Rh3RuSr8 in Pm-3m, cubic by MACE-MPA-0 (machine-learned potential) => longitudinal speed of sound in a polycrystal 2.956 km/s, transverse speed of sound in a polycrystal 1.502 km/s, elastic Debye temperature 155.2 K
2H-CuAlO2 in P63/mmc, -1% biaxial strain in the (11-20) plane by hybrid DFT (HSE06) => calculated smallest direct gap 3.942 eV
ordered GaSe0.75S0.25 in P6_3mc, hexagonal, -2.4% equibiaxial strain in (0001) by rVV10 => calculated smallest direct gap 1.012 eV
CrIr5 in Cmmm, orthorhombic by DFT (LDA) => magnetic moment 0.13 μB per atom